formula; space group; system; theory; remark; density of states N(E) averaged over approximately EF ± 0.2 eV [states/eV per atom]
Zr2PtGe2; C2/m; (100) surface, 8.9 Å film; r2SCAN meta-GGA; -; 0.645
Mo2 V1; Cmcm, #63; (010) surface plane, 13.0 Å thick; vdW-DF2; doubtful: the k-mesh, or the interpolation on it, may be too coarse; 0.838